{"compound": "tetragonal LaNb2Ru3", "space_group": "P4/mmm", "system": "+0.8% biaxial strain in the (100) plane", "method": "DFT-r2SCAN", "volume [Å³ per atom]": 18.2}
{"compound": "Lu2B", "space_group": "Fm-3m", "method": "HSE03", "volume [Å³ per atom]": 20.5}
{"compound": "Sc2ZnGeN4", "space_group": "I-4", "method": "DFT-HSE06", "volume [Å³ per atom]": 12.9}
{"compound": "tetragonal AlCY2Zn", "space_group": "P4/mmm", "method": "PET-OMat-S (machine-learned potential)", "volume [Å³ per atom]": 19.5}